Simulation summary

compound  symmetry  method  net magnetic moment [μB/atom]
Y5CuIn4  P4/mmm  r2SCAN  0.00